r2SCAN-D4//ωB97X-D3(BJ) predicts that the gas-phase dissociation SbH2(NHtBu) → SbH(NHtBu) + H (remark: not checked against measurements) has a bond dissociation energy at 0 K of 2.55 eV.

PBE0-D3(BJ)//ωB97X-D3(BJ) predicts that the gas-phase dissociation Ni(dmae)2 → Ni(dmae) + dmae (dmae: 2-dimethylaminoethoxo) (remark: not checked against measurements; the double hybrid and the other functionals disagree) has a bond dissociation energy at 0 K of 4.19 eV.

CCSD(T)//ωB97X-D3(BJ) gives the gas-phase dissociation MoCl4(OMe) → MoCl3(OMe) + Cl (remark: not checked against measurements; some of this molecule's thresholds have a large triples correction) a bond dissociation energy at 0 K of 2.40 eV.

CCSD(T)//ωB97X-D3(BJ) predicts that the dissociation of WCl3Br2 into WCl3Br and Br in the gas phase (remark: not checked against measurements; some of this molecule's thresholds have a large triples correction) has a bond dissociation energy at 0 K of 2.07 eV.

CCSD(T)//ωB97X-D3(BJ) gives the gas-phase dissociation CF3CHFCF3 → i-C3F7 + H (parent molecule: 1,1,1,2,3,3,3-heptafluoropropane) (remark: not checked against measurements) a bond dissociation energy at 0 K of 4.39 eV.

PBE0-D3(BJ)//ωB97X-D3(BJ) predicts that the gas-phase dissociation B(iPr)3 → B(iPr)2 + iPr (remark: not checked against measurements) has a bond dissociation energy at 0 K of 3.89 eV.

CCSD(T)//ωB97X-D3(BJ) gives the gas-phase dissociation MoMeCl5 → MoCl5 + CH3 (remark: not checked against measurements; some of this molecule's thresholds have a large triples correction) a bond dissociation energy at 0 K of 0.56 eV.

B2GP-PLYP-D3(BJ)//ωB97X-D3(BJ) gives the gas-phase dissociation VH(vinyl)3 → VH(vinyl)2 + C2H3 (remark: not checked against measurements) a bond dissociation energy at 0 K of 2.37 eV.

ωB97M-V//ωB97X-D3(BJ) gives the gas-phase dissociation MnEt(CO)5 → MnEt(CO)4 + CO (remark: not checked against measurements) a bond dissociation energy at 0 K of 0.86 eV.

PBE0-D3(BJ)//ωB97X-D3(BJ) predicts that the gas-phase dissociation PtHMe(cod) → PtMe(cod) + H (cod: 1,5-cyclooctadiene) (remark: not checked against measurements) has a bond dissociation energy at 0 K of 3.39 eV.

r2SCAN-D4//ωB97X-D3(BJ) gives the gas-phase dissociation Y(NH2)(OiPr)2 → Y(OiPr)2 + NH2 (remark: not checked against measurements) a bond dissociation energy at 0 K of 3.81 eV.

CCSD(T)//ωB97X-D3(BJ) predicts that the gas-phase dissociation BMe2(CH2SiMe3) → BMe2 + CH2SiMe3 (remark: not checked against measurements) has a bond dissociation energy at 0 K of 4.51 eV.

CCSD(T)//ωB97X-D3(BJ) predicts that the gas-phase dissociation TiCp(NMe2) → Ti(NMe2) + Cp (remark: not checked against measurements; a ground state's spin is unsure) has a bond dissociation energy at 0 K of 4.62 eV.

r2SCAN-D4//ωB97X-D3(BJ) gives the gas-phase dissociation Ti(NHtBu)(OMe)3 → Ti(NHtBu)(OMe)2 + OCH3 (remark: not checked against measurements) a bond dissociation energy at 0 K of 4.11 eV.

CCSD(T)//ωB97X-D3(BJ) predicts that the gas-phase dissociation La(tBu)Cl2 → La(tBu)Cl + Cl (remark: not checked against measurements) has a bond dissociation energy at 0 K of 5.32 eV.

r2SCAN-D4//ωB97X-D3(BJ) predicts that the gas-phase dissociation GaMe2(iPr-amd) → GaMe2 + iPr-amd (iPr-amd: N,N'-diisopropylacetamidinato) (remark: not checked against measurements) has a bond dissociation energy at 0 K of 4.08 eV.

r2SCAN-D4//ωB97X-D3(BJ) gives the gas-phase dissociation Ti(OMe)4(NHMe2) → Ti(OMe)3(NHMe2) + OCH3 (remark: not checked against measurements) a bond dissociation energy at 0 K of 4.03 eV.

r2SCAN-D4//ωB97X-D3(BJ) gives the gas-phase dissociation MnCp(CO)2(NCMe) → Mn(CO)2(NCMe) + Cp (NCMe: acetonitrile) (remark: not checked against measurements; the double hybrid and the other functionals disagree) a bond dissociation energy at 0 K of 4.08 eV.

PBE0-D3(BJ)//ωB97X-D3(BJ) predicts that the gas-phase dissociation Nb(O)HEt2 → NbHEt2 + O (remark: not checked against measurements) has a bond dissociation energy at 0 K of 7.52 eV.

r2SCAN-D4//ωB97X-D3(BJ) gives TiCl3–amidinate bond cleavage in gaseous TiCl3(Me-amd), releasing Me-amd (Me-amd: N,N'-dimethylacetamidinato) (remark: not checked against measurements) a bond dissociation energy at 0 K of 3.63 eV.

B2GP-PLYP-D3(BJ)//ωB97X-D3(BJ) predicts that the gas-phase dissociation MnCp(CO)(PH3) → MnCp(PH3) + CO (remark: not checked against measurements; a ground state's spin is unsure; spin-contaminated) has a bond dissociation energy at 0 K of 1.38 eV.

ωB97M-V//ωB97X-D3(BJ) predicts that the gas-phase dissociation PMe2(NEtMe) → PMe(NEtMe) + CH3 (remark: not checked against measurements) has a bond dissociation energy at 0 K of 2.99 eV.

B2GP-PLYP-D3(BJ)//ωB97X-D3(BJ) predicts that the gas-phase dissociation NbF4(NHtBu) → NbF3(NHtBu) + F (remark: not checked against measurements) has a bond dissociation energy at 0 K of 5.28 eV.

ωB97M-V//ωB97X-D3(BJ) gives the gas-phase dissociation Pt(MeCp)Me2(NH2) → PtMe2(NH2) + MeCp (remark: not checked against measurements) a bond dissociation energy at 0 K of 2.58 eV.

PBE0-D3(BJ)//ωB97X-D3(BJ) gives the gas-phase dissociation MnCp(CO)2(NCMe) → MnCp(CO)2 + MeCN (NCMe: acetonitrile) (remark: not checked against measurements; the double hybrid and the other functionals disagree; a ground state's spin is unsure) a bond dissociation energy at 0 K of 1.08 eV.

ωB97M-V//ωB97X-D3(BJ) gives the gas-phase dissociation La(NMe2)3 → La(NMe2)2 + NMe2 (remark: not checked against measurements) a bond dissociation energy at 0 K of 3.46 eV.

r2SCAN-D4//ωB97X-D3(BJ) gives the gas-phase dissociation Ti(SiH3)(NMe2)3 → Ti(NMe2)3 + SiH3 (remark: not checked against measurements) a bond dissociation energy at 0 K of 2.46 eV.

CCSD(T)//ωB97X-D3(BJ) predicts that the gas-phase dissociation SiF2(NHtBu) → SiF(NHtBu) + F (remark: not checked against measurements) has a bond dissociation energy at 0 K of 4.51 eV.

CCSD(T)//ωB97X-D3(BJ) predicts that the gas-phase dissociation AlCl3(NMe3) → AlCl2(NMe3) + Cl (remark: not checked against measurements) has a bond dissociation energy at 0 K of 5.41 eV.

PBE0-D3(BJ)//ωB97X-D3(BJ) predicts that the gas-phase dissociation W(CO)5(SMe2) → W(CO)5 + Me2S (remark: not checked against measurements) has a bond dissociation energy at 0 K of 1.66 eV.

CCSD(T)//ωB97X-D3(BJ) predicts that the gas-phase dissociation V(NtBu)H3 → VH3 + NtBu (remark: not checked against measurements; some of this molecule's thresholds have a large triples correction) has a bond dissociation energy at 0 K of 4.97 eV.

CCSD(T)//ωB97X-D3(BJ) predicts that the gas-phase dissociation Hnacnac → nacnac + H (parent molecule: N,N'-dimethyl-2,4-pentanediimine (enamine), nacnac: the neutral radical of the N,N'-dimethyl-2,4-pentanediiminato ligand) (remark: not checked against measurements) has a bond dissociation energy at 0 K of 3.86 eV.